one-shot HSE06 on r2SCAN+rVV10 orbitals and geometries gives a freestanding HfO2 membrane with (110) faces and 6 cation layers, derived from the tetragonal P42/nmc polymorph (indices referred to a 3.6 × 3.6 × 5.2 Å cell, 2 O adsorbed as peroxide per 26 Å² surface cell on each side) (remark: this method missed its lab check; the k-mesh can miss a band edge) an ionisation energy I from bulk E_v (mean of top and bottom faces) of 9.20 eV.